Calculated properties

crystal; case; functional; remark; log10 of the uptake rate on Mo(110) over that on HfO2 (150 °C); log10 of the uptake rate on Mo(110) over that on HfO2 (250 °C); log10 of the uptake rate on Mo(110) over that on HfO2 (350 °C)
bare Mo(110) versus amorphous HfO2 with 6.7 OH per nm²; initial uptake of tetrakis(dimethylamido)hafnium with no inhibitor, precursor at 10 Pa; transition-state theory on optB88-vdW//r2SCAN+rVV10 (no better than guessing on published processes); "r2SCAN+rVV10 missed its lab check on sticking probabilities; first steps on ideal surfaces, not a film's selectivity; one patch of a glass that a learned potential made; this approach missed its lab check on selectivity; uptake on Mo(110) may be too high"; 0.0; 0.0; 0.0